| Formula | System | Theory | Remark | Areal density of contacts from the film's O to the electrode's Rh [per nm²] | Shortest length of contacts from the film's O to the electrode's Rh [Å] | Mean length of contacts from the film's O to the electrode's Rh [Å] | Areal density of contacts from the film's Zr to the electrode's Rh [per nm²] | Shortest length of contacts from the film's Zr to the electrode's Rh [Å] | Mean length of contacts from the film's Zr to the electrode's Rh [Å] |
|---|---|---|---|---|---|---|---|---|---|
| metal-ferroelectric-metal stack of (001)-oriented P4mm PbZr0.5Ti0.5O3 and Rh(001) electrodes at zero bias | 17 cation planes thick, ending in (Zr,Ti)O2, ordered alloy, fcc Rh strained to fit the film, abrupt single-domain model, at the interface that the polarization points toward | r2SCAN+rVV10 | not checked against measurements; the electrode is strained by up to 6.0% | 6.3 | 2.14 | 2.15 | 15.7 | 2.54 | 3.17 |